First-principles data

Compound & Space group & Method & Result \\
\hline
Ga1 Pt2 Ti3 & #123 & r2SCAN meta-GGA & unscreened plasma energy of free electrons 3.65 eV; least unscreened plasma energy over polarisations 2.75 eV; lowest plasmon 13.16 eV; plasmonic quality −ε1/ε2 at 633 nm 0.01; sunlight absorbed by an opaque piece 42 %; daylight through a 10 nm film 21 % \\
Cs1 Ni1 S3 U1 & #63 & r2SCAN+rVV10 & states at the Fermi level 0.27 per eV per atom \\
Hf1 Pd2 Sn1 & #59 & r2SCAN meta-GGA & elastic constant (C11) 241 GPa; elastic constant (C12) 143 GPa; elastic constant (C13) 96.2 GPa; elastic constant (C22) 188 GPa; elastic constant (C23) 151 GPa; elastic constant (C33) 236 GPa \\
C16H20Cl2FeMnN6O2 & P-1 & r2SCAN+rVV10 & formation energy -0.22 eV/atom \\
Ba2 Bi4 Pd1 Pt1 & #38 & r2SCAN+rVV10 & mean Bader charge (Ba) 1.29 e; mean Bader charge (Pd) -0.67 e; mean Bader charge (Pt) -1.01 e; mean Bader charge (Bi) -0.23 e \\
Fe1 Ir3 & #44 & r2SCAN meta-GGA & states at the Fermi level 0.64 per eV per atom \\
In3 Sn1 Ti12 & #47 & r2SCAN meta-GGA & plasma frequency 2.66 eV; rms Fermi velocity 2.34 ×10⁵ m/s; resistivity times mean free path 17.4 ×10⁻¹⁶ Ω m²; lowest plasma frequency 2.55 eV; highest plasma frequency 2.73 eV; resistivity times mean free path along best axis 16.4 ×10⁻¹⁶ Ω m² \\
Ge1 Pd4 Sr2 Zn3 & #115 & r2SCAN meta-GGA & plasma frequency 4.13 eV; rms Fermi velocity 5.04 ×10⁵ m/s; resistivity times mean free path 16.4 ×10⁻¹⁶ Ω m²; lowest plasma frequency 2.75 eV; highest plasma frequency 4.67 eV; resistivity times mean free path along best axis 12.9 ×10⁻¹⁶ Ω m² \\